DFT results

With WC, we obtain for B2 ZrRu (space group Pm-3m) (at 12 GPa) a N(E) within ~0.2 eV of EF of 0.296 states/eV per atom, a Fermi velocity averaged over the Fermi surface of 6.633 10⁵ m/s, a ħω_p (directional average) of 5.183 eV and a directionally averaged resistivity–mean free path product of 14.74 10⁻¹⁶ Ω m².

Calculations on fluorite-type CoSi2 (space group Fm-3m) (+2% uniaxial strain along [111]) with r2SCAN yield a N(E) within ~0.2 eV of EF of 0.327 states/eV per atom, a Fermi velocity averaged over the Fermi surface of 7.706 10⁵ m/s, a strain energy per atom of 3.393 meV/atom and a longitudinal stress in uniaxial tension (+) or compression (−) of 4.667 GPa.

With PBE, we obtain for Ag (space group Im-3m) (remark: doubtful) a N(E) within ~0.2 eV of EF of 0.275 states/eV per atom.

With PBE+SOC, we obtain for TaTi3Si4 (space group Pmmm) (-3% uniaxial strain along [001]) a N(E) within ~0.2 eV of EF of 0.610 states/eV per atom.

With PBEsol, we obtain for Cs2AuSbI6 (space group P4/mmm) (remark: doubtful) a N(E) within ~0.2 eV of EF of 0.136 states/eV per atom.

Calculations on TaRu intermetallic (space group P4/mmm) (+2% biaxial (001) strain at constant perpendicular cell length) with LDA yield a N(E) within ~0.2 eV of EF of 1.026 states/eV per atom, a Fermi velocity averaged over the Fermi surface of 4.733 10⁵ m/s, a strain energy per atom of 23.40 meV/atom and a direction-averaged in-plane stress σip (positive for tension) of 11.84 GPa.

With SCAN, we obtain for WNb2CN2 (space group Immm) a N(E) within ~0.2 eV of EF of 0.481 states/eV per atom.

Calculations on ordered Sn0.5Si0.125Ge0.375 (space group P3m1) (+3% biaxial (0001) strain at constant perpendicular cell length) with PBE+rVV10L yield a N(E) within ~0.2 eV of EF of 0.107 states/eV per atom.

With PBEsol, we obtain for Cu2Au intermetallic (space group P63/mmc) (pressurized to 6 GPa) a N(E) within ~0.2 eV of EF of 0.271 states/eV per atom.

Calculations on Ag5CdSn2 intermetallic (space group Pmm2) with PBEsol yield a N(E) within ~0.2 eV of EF of 0.250 states/eV per atom, a G_VRH of 25.28 GPa and a polycrystalline Young's modulus (Hill) of 69.36 GPa.

Calculations on Zr4CdGeC2 (space group P-6m2) (at the lattice parameters of Zr4ZnGeC2) with r2SCAN+rVV10 yield a N(E) within ~0.2 eV of EF of 0.430 states/eV per atom.

With PBEsol, we obtain for lanthanum iron germanide (LaFe2Ge2) (space group I4/mmm) a N(E) within ~0.2 eV of EF of 0.837 states/eV per atom.

Calculations on Ru2Cu (space group I4/mcm) with LDA yield a N(E) within ~0.2 eV of EF of 1.090 states/eV per atom.

With r2SCAN, we obtain for ordered PbSn0.5Ge0.5 (space group P-4m2) (uniaxial [110] strain of -3%) a N(E) within ~0.2 eV of EF of 0.170 states/eV per atom, a Fermi velocity averaged over the Fermi surface of 6.699 10⁵ m/s, a strain energy per atom of 2.680 meV/atom and a longitudinal stress in uniaxial tension (+) or compression (−) of -0.858 GPa.

Calculations on Mg2Pb (space group Fm-3m) (+1.5% biaxial strain in the (001) plane) with LDA (remark: doubtful: the k-mesh, or the interpolation on it, may be too coarse) yield a N(E) within ~0.2 eV of EF of 0.129 states/eV per atom.

With PBEsol, we obtain for ZrTaSi2 (space group Pmmm) a N(E) within ~0.2 eV of EF of 0.518 states/eV per atom and a Fermi velocity averaged over the Fermi surface of 5.760 10⁵ m/s.

With rVV10, we obtain for Fe5Ni2Pt intermetallic (space group Pm) (pressurized to 6 GPa) a N(E) within ~0.2 eV of EF of 1.257 states/eV per atom, an electron spin polarization in an energy window around EF of -14.09 % and a maximum local spin moment of 2.450 Bohr magnetons.

Calculations on Pt2Cu3Al5 (space group P4/mmm) (-0.75% biaxial strain in the (001) plane) with r2SCAN (remark: doubtful) yield a N(E) within ~0.2 eV of EF of 0.243 states/eV per atom.

Calculations on lead tin niobium oxide (Pb2SnNbO6) (space group P4/mmm) (pressurized to 12 GPa) with revPBE yield a N(E) within ~0.2 eV of EF of 0.502 states/eV per atom.

Calculations on zirconium platinum nickel silicide (ZrPtNi2Si4) (space group Pm) with PBEsol yield a N(E) within ~0.2 eV of EF of 0.396 states/eV per atom.

With PBEsol, we obtain for Ta3NbCN3 (space group Cm) (pressurized to 6 GPa) a N(E) within ~0.2 eV of EF of 0.304 states/eV per atom.

With PBE, we obtain for cesium lanthanum zirconium selenide (CsLaZr2Se6) (space group P-6m2) a N(E) within ~0.2 eV of EF of 0.282 states/eV per atom.

Calculations on MgZn (space group P-6m2) with PBEsol yield a N(E) within ~0.2 eV of EF of 0.319 states/eV per atom and a Fermi velocity averaged over the Fermi surface of 11.13 10⁵ m/s.

Calculations on Mn3Co3Ni2 intermetallic (space group P4mm) with PBEsol (remark: doubtful) yield a N(E) within ~0.2 eV of EF of 1.259 states/eV per atom, an electron spin polarization in an energy window around EF of -8.98 % and a maximum local spin moment of 2.090 Bohr magnetons.